DFT results

La1 Se2 Tl1 (space group R3̄m) by HSEsol => net magnetic moment 0.0 μB/atom
GdNi2 (space group Fd-3m) by r2SCAN => largest atomic moment 7.13 μB, magnetisation 1.80 T, size of the spin polarisation at Fermi level 19 %, lead of parallel spins over the best other order 8 meV per magnetic atom; vs experiment: saturation magnetisation = 1.696 T (MgCu2 type, 0 K)
ordered PbBr₀.₅Cl₁.₅ (space group Pmn2₁) by r2SCAN+rVV10 => density 6.26 g/cm³, energy above competing phases 3 meV/atom, cohesive energy 3.30 eV/atom
F6 Hf1 Mg1 (space group R3̄) by r2SCAN => volume 15 Å³/atom
Co1 Mn2 O6 (space group C2/m) by r2SCAN+U => density 5.19 g/cm³, energy above competing phases 68 meV/atom
C2 Hf1 Ta1 (space group R3̄m) by PBE => volume 12 Å³/atom
La2TeI2 (space group R-3m) by r2SCAN+rVV10 => volume 39 Å³/atom
B2 Ni1 V2 (space group Immm) by r2SCAN => shear modulus 202.9 GPa, Young's modulus 490 GPa